[r²SCAN] RhMoZrHf (P4mm, no. 99), at a pressure of 6 GPa: lowest optical phonon frequency at Γ (imaginary shown as negative) = 96.98 cm^-1
[r²SCAN] K4SiGeP4 (I222), +1% uniaxial strain along [001] (remark: without LO-TO splitting): highest phonon wavenumber at q = 0 (without LO–TO splitting) = 446 cm^-1
[r2SCAN+rVV10] Al6P2AsSb3 (P3m1, no. 156): average volume per atom = 25.0 Å^3/atom
[HISS] Pd3Si (Pm-3m), on the lattice of Ni3Si: DOS near EF (about ±0.2 eV) = 0.141 states/eV per atom
[PET-OMat-S+D3(BJ) (machine-learned potential)] GeSbSe3 (R-3, no. 148), uniaxially strained by +1% along [1-100]: lowest optical phonon frequency at Γ (imaginary shown as negative) = 34.81 cm^-1
[GGA-PBEsol] Hf2Ti2CN (Pm): DOS near EF (about ±0.2 eV) = 0.555 states/eV per atom, polycrystalline shear modulus in the Voigt-Reuss-Hill approximation = 114.3 GPa, isotropic Young's modulus in the Voigt–Reuss–Hill (VRH) scheme = 287.5 GPa, direction-averaged ωp = 3.775 eV, orientationally averaged ρλ figure of merit = 13.43 10⁻¹⁶ Ω m², isotropic Poisson ratio (VRH) = 0.258
[PET-OMat-S (machine-learned potential)] BeCN2 (I-4m2), +4.5% biaxial strain in the (001) plane, other dimensions held: energy difference ΔE with respect to the unstrained lattice = 22.98 meV/atom, mean in-plane normal stress in the tension-positive convention = 7.698 GPa
[HSEsol] ZnMg6O7 (I4/mmm, no. 139), +2.4% (110) biaxial strain: calculated minimum direct band gap = 5.082 eV